Task: estimate the r2SCAN+rVV10 result for a surface N atom (bonded to 3 Ta, and to W of the adsorbate; 0.7 Å above the adsorbate-free surface's top heavy atom) beside intact adsorbed W(NtBu)2(NMe2)2 on bare cubic TaN(100), distorted (coverage 0.65 per nm²) (remark: the thin slab distorts; the surface is metastable, as it has a lower form; at best metastable, as a reacted form is lower; a bond of the surface opens).
Answer: min. N-Ta bond distance 1.90 angstrom, largest bonded N–Ta distance 2.40 angstrom and nitrogen–tungsten bond distance to the adsorbate 1.94 angstrom